DFT results

YScSi2O7 (C2); GGA-PBE (remark: doubtful); average nearest-neighbor distance at the 6-coordinate Y site: 2.293 Å
ScYN2 (C2/m); GGA-PBE; average nearest-neighbor distance at the 6-coordinate Y site: 2.395 Å
Sc2InYN4 (P2/m); GGA-PBEsol; average nearest-neighbor distance at the 6-coordinate Y site: 2.362 Å
YLuAl2O6 (R3); GGA-PBE (remark: doubtful); average nearest-neighbor distance at the 6-coordinate Y site: 2.376 Å
YGaAl2O6 (Cm); GGA-PBEsol; average nearest-neighbor distance at the 6-coordinate Y site: 2.219 Å